wurtzite CoO(0001) with 5.7 bridging OH per nm² (a model of cobalt's native oxide) versus amorphous SiO2 with 4.1 OH per nm², initial uptake of Mo(CO)6 with no inhibitor, precursor at 10 Pa / transition-state theory on rev-vdW-DF2//r2SCAN+rVV10 (no better than guessing on published processes) (remark: this method missed its lab check on sticking probabilities; first steps on ideal surfaces, not a film's selectivity; one patch of a glass that a learned potential made; the slab has a lower form; this approach missed its lab check on selectivity; this method nearly closes the oxide's gap) / log10(rate on oxidised Co / rate on SiO$_2$) at 150 °C: 1.2 / log10(rate on oxidised Co / rate on SiO$_2$) at 250 °C: 0.9 / log10(rate on oxidised Co / rate on SiO$_2$) at 350 °C: 0.6